Simulation summary

Compound & Space group & System & Method & Remark & E$_{vac}$ − E$_{F}$ [eV] \\
\hline
La2RhSn4 & Amm2 & (010) surface, 6.9 Å film & optB88-vdW & doubtful: the cell's symmetry or starting geometry may have kept it from a lower structure & 3.85 \\
intermetallic Mn$_{6}$Ga$_{5}$Al(010) slab & Cmmm & 11.4 Å film & GGA-PBEsol & - & 4.55 \\
intermetallic TaWMo$_{3}$(010) slab & Cm & 6.7 Å film & r2SCAN meta-GGA & - & 4.74 \\
YZrB4 & P6/mmm & (11-20) surface, 6.4 Å film & GGA-PBEsol & - & 3.52 \\
intermetallic Au$_{4}$Al(010) slab & Cmmm & 19.5 Å film & optB86b-vdW & - & 5.21 \\
intermetallic TaCo$_{2}$Ni(100) slab & I$\bar{4}$m2 & 7.2 Å film & HSE06 hybrid DFT & doubtful: the cells may be in different spin or electronic states, so their differences needn't come from the stated change & 4.41 \\
intermetallic VNiGa$_{2}$(110) slab & P4/mmm & 7.7 Å film & GGA-PBEsol & - & 4.51 \\
MgAgZn2 & I-4m2 & (100) surface, 8.2 Å film & MGGAC & - & 4.02 \\
NiBi & Cmcm & (100) surface, 3.7 Å film & HSE06 hybrid DFT & - & 4.41 \\
intermetallic Fe$_{4}$Co(010) slab & Fmmm & 5.9 Å film & GGA-PBEsol & - & 5.02 \\
intermetallic NbRhCoGa(110) slab & F$\bar{4}$3m & 10.7 Å film & HSE06 hybrid DFT & doubtful & 4.61 \\
intermetallic Sc$_{3}$Ru$_{2}$Cu(110) slab & P4/mmm & 6.8 Å film & r2SCAN meta-GGA & - & 4.08 \\
intermetallic IrCo$_{4}$Al$_{5}$(110) slab & P4/mmm & 8.1 Å film & BEEF-vdW & - & 5.12 \\
intermetallic TiFe$_{3}$Al$_{2}$(110) slab & P4/mmm & 12.2 Å film & r2SCAN meta-GGA & doubtful & 4.63 \\
MoSi2-type Ti$_{2}$Pd(101) slab & I4/mmm & 8.8 Å film & AM05 & - & 2.67 \\
intermetallic Fe$_{2}$CoPd$_{3}$(110) slab & P4/mmm & 11.2 Å film & GGA-PBEsol & - & 4.74 \\
intermetallic Zr$_{2}$ZnAl & - & (100) surface slab, about 11 Å thick ({110} on the underlying tetragonal axes), with Ga for the outermost Al & HSE06 hybrid DFT & - & 3.84 \\
lanthanum copper silicide (La$_{2}$CuSi$_{2}$) & C2/m & (010) surface plane, 6.3 Å film & HISS & - & 3.31 \\
tantalum titanium oxide (Ta$_{2}$TiO$_{6}$) & P4$_{2}$/mnm & (001) surface plane, 17.8 Å film & r2SCAN meta-GGA & - & 3.44 \\
barium magnesium silicide (BaMg$_{2}$Si$_{2}$) & I4/mmm & (100) surface plane, 11.5 Å film & r2SCAN meta-GGA & - & 3.18 \\
intermetallic Pd$_{2}$In(010) slab & Pnma & 4.2 Å film & GGA-PBEsol & doubtful: the cells may differ in a second way, such as a distortion that only some of them made, so their differences needn't come from the stated change & 4.55 \\
intermetallic Zr$_{3}$IrNi$_{2}$Zn$_{3}$(10$\bar{1}$0) slab & P$\bar{6}$2m & 12.2 Å film & r2SCAN meta-GGA & - & 3.85 \\
Sr5Mg & P-62m & (10-10) surface, 6.1 Å film & GGA-PBEsol & - & 2.65 \\
tungsten molybdenum silicide (WMo$_{2}$Si$_{6}$) & Fmmm & (001) surface plane, 20.3 Å film & r²SCAN+SOC & - & 4.06 \\